Calculations on Sc on Li's site in ferroelectric LiNbO3 (space group R3c) with DD-RSH-CAM yield an emission width at 300 K (hole capture at charge +1) of 0.68 eV. Calculations on Cu on Mg's site in MgZnO2 (space group Pmc21) (an ordered alloy) with hybrid DFT (HSE06) (remark: this method missed its lab check on levels) yield an emission width at 300 K (electron capture at charge +1) of 0.63 eV. With hybrid DFT (HSE06), we obtain for a Pb-on-Mg substitution in magnesium aluminate spinel (space group Fd-3m, No. 227) an emission width at 300 K (electron capture at charge +1) of 0.78 eV. With hybrid DFT (HSE06), we obtain for a B-on-Sc substitution in ScAl7N8 (space group Cm, No. 8) (alloy with an ordered atomic arrangement) an emission width at 300 K (electron capture at charge +1) of 0.75 eV. Calculations on interstitial Ta in GaAl3P4 (space group P-43m, No. 215) (alloy with an ordered atomic arrangement) with DD-RSH-CAM (remark: a lower state may be missing; this method missed its lab check on levels) yield an emission width at 300 K (electron capture at charge +2) of 0.24 eV. With hybrid DFT (HSE06), we obtain for a B-on-Te substitution in Mg3CdTe4 (space group P-43m, No. 215) (alloy with an ordered atomic arrangement) an emission width at 300 K (electron capture at charge 0) of 0.36 eV.